Formula	Space group	Theory	Shear elastic modulus [GPa]	E-modulus [GPa]
Cu4Sc5Zr10N20	C2/m	r²SCAN	55	151
Ag5Hf2F13	P-1	r2SCAN+rVV10	21	57
MgCdFe15Ge7O32	R3m, no. 160	r2SCAN+U	66	176
Na2PdPtCuAg	P-1, no. 2	GGA-PBEsol	42	109
Ca5Ga6O14	Cmc21, no. 36	r²SCAN	41	109
La3AgSnS7	P63, no. 173	r²SCAN	29	76
V2W4O17	C2/m	r²SCAN	28	70
Ca4HfO4	P4/nmm, no. 129	r²SCAN	75	184
ditin trisulfide	R-3, no. 148	r2SCAN+rVV10	16	42
TaNi13Pd2Al4	P42/m, no. 84	r²SCAN	95	248
Ho2Mn2O7	Imm2, no. 44	r2SCAN+U	102	260
HfZr2C3	C2/m, no. 12	r²SCAN	179	428